Calculated properties

1. CrV [Cmmm], spin polarization neglected: r²SCAN theoretical density 7.03 g/cm³, atomisation energy per atom 4.00 eV per atom, DOS at the Fermi level 0.92 per eV per atom
2. I5NaSn2 [I4/mcm]: HSE06 calculated band gap 1.9 eV